DFT results

compound  system  method  remark  result
amorphous Ga2O3  O atom (bonded to 2 Ga; to 3 Ga without the defect; 3.41 Å from the defect) at an O vacancy (charge 0; the missing O was bonded to 4 Ga; nearest metals Ga at 1.2 Å, Ga at 1.7 Å, Ga at 2.2 Å, Ga at 2.5 Å and Ga at 3.5 Å)  HSE06 on r2SCAN geometries  such values missed their lab check; a learned potential made the glass  NQCC C_Q for ¹⁷O 5.46 MHz
wurtzite ZnO with Ge on 4.17% of the cation sites and compensating vacancies on 4.17% of the cation sites  stress-free, one quasi-random Zn44Ge2O48 cell, uniform polarization reversal through the layered hexagonal structure  r2SCAN+rVV10  this method missed its lab check; real films switch at far lower fields  Ec,int from the path's maximum slope, forward direction 14.4 MV/cm; intrinsic coercive field from the maximum slope of the switching path, backward 14.4 MV/cm